First-principles data

When Ag₅Pt (P-62m, no. 189) is calculated with HSE12s, the density of states within about 0.2 eV of the Fermi level is 0.268 states/eV per atom.